Formula	Space group	Method	Hole mass (harmonic mean over directions) [m_e]
trigonal Ga3P2As	#156	PBE+D3	0.178